Simulation summary

Compound & Space group & System & Theory & Remark & Formation energy [eV] \\
\hline
In$_3$Ga$_5$Se$_6$S$_2$ & Pm, No. 6 & neutral sulfur vacancy (V$_{\mathrm{S}}$) (next to 3 Ga), 32-atom cell, chemical potentials of the pure elements & rVV10 & doubtful: the cell, or its vacuum, may be too small for this result & 2.7 \\
La$_2$Ru$_2$GeSi & P4mm, No. 99 & neutral ruthenium vacancy (V$_{\mathrm{Ru}}$), 24-atom cell, chemical potentials of the pure elements & PET-OMAD-S (machine-learned potential) & - & 1.7 \\
Hf$_2$TiVO$_8$ & Pmmm, No. 47 & neutral oxygen vacancy (Vac$_{\mathrm{O}}$) (next to 2 Hf and 1 V), 36-atom cell, chemical potentials of the pure elements & r2SCAN+D3(BJ)-ATM & - & 5.3 \\
Zr2TiS6 & P-3m1 & neutral Zr-on-Ti antisite, 36-atom cell, from the pure elements & DFT-r2SCAN & doubtful: it includes the strain energy of another functional's geometry & -1.0 \\
SrCa$_2$YSe$_4$ & P2/m, No. 10 & neutral strontium vacancy (V$_{\mathrm{Sr}}$), 32-atom cell, chemical potentials of the pure elements & DFT-HSE06 & doubtful: it includes the strain energy of another functional's geometry & 1.4 \\
Pb$_4$Cd$_3$SnSe$_8$ & Pm, No. 6 & neutral selenium vacancy (V$_{\mathrm{Se}}$) (site 8 of 8), 32-atom cell, chemical potentials of the pure elements & DFT-r2SCAN & - & 2.2 \\
Ti$_3$TaWC$_5$ & R3m, No. 160 & neutral titanium vacancy (V$_{\mathrm{Ti}}$) (site 2 of 3), 40-atom cell, chemical potentials of the pure elements & DFT-PBEsol & doubtful: the cell's symmetry or starting geometry may have kept it from a lower structure & 7.8 \\
Ba$_3$LaFe$_2$O$_9$ & P$\bar{3}$m1, No. 164 & neutral iron vacancy (V$_{\mathrm{Fe}}$), 30-atom cell, chemical potentials of the pure elements & DFT-r2SCAN & doubtful & 8.2 \\